* BaCuO2 (Cmcm): LDA+U, by the generalised Bloch theorem generalized Bloch theorem (GBT) stabilization energy of a spin spiral with respect to the lowest-energy collinear configuration 1.8 meV per magnetic atom, spin-spiral wavelength λ (generalised Bloch theorem) 8 Å
* Cu5Sc2AlF24 (P2/m): LDA+U, by the generalised Bloch theorem generalized Bloch theorem (GBT) stabilization energy of a spin spiral with respect to the lowest-energy collinear configuration 2.2 meV per magnetic atom, spin-spiral wavelength λ (generalised Bloch theorem) 26 Å
* LiNiOF (Pmmn): LDA+U, by the generalised Bloch theorem generalized Bloch theorem (GBT) stabilization energy of a spin spiral with respect to the lowest-energy collinear configuration 0.0 meV per magnetic atom
* In2RuSbO8 (P2/c): LDA+U, by the generalised Bloch theorem generalized Bloch theorem (GBT) stabilization energy of a spin spiral with respect to the lowest-energy collinear configuration 1.3 meV per magnetic atom, spin-spiral wavelength λ (generalised Bloch theorem) 11 Å
* Mn3V2O8 (Cmce): LDA+U, by the generalised Bloch theorem generalized Bloch theorem (GBT) stabilization energy of a spin spiral with respect to the lowest-energy collinear configuration 0.0 meV per magnetic atom
* FeGaO3 (C2/m): LDA+U, by the generalised Bloch theorem generalized Bloch theorem (GBT) stabilization energy of a spin spiral with respect to the lowest-energy collinear configuration 11.4 meV per magnetic atom, spin-spiral wavelength λ (generalised Bloch theorem) 11 Å